Calculations on MgCdFe4O8 (space group #216) with r2SCAN+U yield a mean atomic volume of 11.4 Å3/atom.

With r2SCAN+rVV10, we obtain for Zn2SnSiAs4 (space group #82) a mean atomic volume of 23.1 Å3/atom.

With r2SCAN+rVV10, we obtain for Bi3SbS6 (space group #11) a mean atomic volume of 25.9 Å3/atom.

Calculations on Al2VSe4 (space group P-3m1) with r2SCAN+rVV10 yield a mean atomic volume of 23.3 Å3/atom.